DFT results

Formula  Symmetry  Case  Functional  Remark  Result
Ta3NbV  C2/m  (100) surface, 6.6 Å film  HSE12s  -  work function 3.65 eV
La4GePTe2  P2/m  neutral Te-on-Ge antisite, 32-atom cell  DFT (LDA)  -  density of states within about 0.4 eV of the Fermi level 0.362 states/eV per atom
Pt2Ni12Ge7  P-6  In_Ge (site 1 of 3), sublattice concentration 1/14  DFT-PBEsol  -  density of states within about 0.4 eV of the Fermi level 0.577 states/eV per atom
La3Ag2Zn  P4/mmm  -  PET-OMAD-S (machine-learned potential)  doubtful: it relaxed to a cell whose proportions differ from the given one's by over 8%  elastic constant C44 21.30 GPa; Poisson's ratio (Hill average) 0.392
Y6Ga2Al  P-62m  (10-10) surface, 13.5 Å film  HSE12s  doubtful: it includes the strain energy of another functional's geometry  surface energy 0.96 J/m²
(110)-oriented Au2CuSn4 surface  C2/m  t_film = 7.7 Å  DFT-PBEsol  doubtful  density of states within about 0.2 eV of the Fermi level 0.424 states/eV per atom
Co3AlSi5  C2/c  (100) surface, 11.4 Å film  HSEsol  -  work function 5.03 eV
Ba4CaInAl5  P-6m2  -  BEEF-vdW  -  density of states within about 0.4 eV of the Fermi level 0.630 states/eV per atom
(001)-oriented InSn surface  Pmmn  t_film = 13.4 Å  DFT (LDA)  doubtful  work function 4.34 eV
Ti6PdSn  Pm-3  W_Ti, sublattice concentration 1/24  DFT (r2SCAN)  -  substitution energy 0.43 eV
Zr2NiAl8  P4/mmm  neutral Vac_Zr, 33-atom host supercell, chemical potentials taken from the elemental phases  DFT-PBEsol  -  defect formation energy 1.96 eV
MgSnO2  Pmm2  sheet, 1 layer  DFT (LDA)  -  cleavage energy 0.29 J/m²
ordered Ta0.5Nb0.5S2  I41md  -  PET-OMAD-S (machine-learned potential)  doubtful: the cell is unstable against strain in DFT  bulk modulus 115 GPa
Ti2Fe2Co7Au  Pm  distant dopant pair  EAM (force field)  -  interaction energy of the pair (negative for attraction) -0.094 eV
La6In2GaGe  F222  -  LAK  doubtful: it includes the strain energy of another functional's geometry  energy of formation -0.60 eV per atom
CaPt2In7  Fmmm  Pb_In (12-fold site), sublattice concentration 1/21  DFT (r2SCAN)  -  density of states within about 0.4 eV of the Fermi level 0.335 states/eV per atom
(001)-oriented SrIrO4 surface  C2/c  t_film = 7.6 Å  DFT (r2SCAN)  -  mean distance to the nearest neighbour 1.946 Å; distance between the film's outermost nuclei 7.360 Å; shortest distance between two atoms 1.757 Å
MgYPt4Al2  R-3m  (11-20) surface, 8.6 Å film  hybrid DFT (HSE06)  -  work function 4.39 eV
Sr2InSbO6  C2/m  N_O (3-fold site), sublattice concentration 1/18  r2SCAN+D4  doubtful: it includes the strain energy of another functional's geometry  substitution energy 5.13 eV
Ga4Al2P5As  P3m1  neutral Vac_Ga (site 2 of 4), 36 atoms/cell  PBEsol+SOC  doubtful  net spin moment of the cell 0.952 μB
Sr5Sn3  Fmmm  neutral Sn_i, 32-atom supercell, Sn-rich conditions  BEEF-vdW  doubtful: it includes the strain energy of another functional's geometry  defect formation energy 0.51 eV
CaAuAl  P31m  -  DFT (LDA)  -  density of states within about 0.4 eV of the Fermi level 0.543 states/eV per atom
YNi3AuB  P-31m  Se_B, sublattice concentration 1/6  DFT (r2SCAN)  -  substitution energy 1.65 eV
ordered In0.25Ga0.75Te0.25Se0.75  P3m1  Bi_Te, sublattice concentration 1/4  HSE06+D3(BJ)  doubtful  net spin moment of the cell 0.000 μB; largest spin moment on one atom 0.000 μB
TiCoNiGa  F-43m  W_Ti, sublattice concentration 1/8  DFT (r2SCAN)  doubtful: two programs disagree under PBEsol  net spin moment of the cell 16.88 μB
VSe5  Cmcm  -  DFT (LDA)  -  theoretical band gap 0.00 eV
VFe2Pb3  Cmmm  -  DFT-PBEsol  -  volume 19.6 Å³ per atom
ZrAgAl  Cmcm  -  hybrid DFT (HSE06)  doubtful: it includes the strain energy of another functional's geometry  energy of formation -0.32 eV per atom
(10-10)-oriented ordered PbSn2S1.5Se1.5 surface  P-3m1  t_film = 10.8 Å  hybrid DFT (HSE06)  doubtful: it includes the strain energy of another functional's geometry  surface energy 0.22 J/m²
(11-20)-oriented In5N4P surface  R3m  t_film = 3.6 Å  DFT (r2SCAN)  -  ionization potential 5.51 eV
Mn3Co4Si  I4/mmm  Ge_Si, sublattice concentration 1/4  r2SCAN+rVV10  -  substitution energy 0.83 eV
FeCoB2  Amm2  Ni_Co, (100) biaxial strain ε_∥ = +2% (ordered-cell indexing), 16.7% Ni  BLYP  -  density of states within about 0.4 eV of the Fermi level 0.630 states/eV per atom; spin polarisation near the Fermi level -17.35 %; net spin moment of the cell 4.796 μB; largest spin moment on one atom 0.965 μB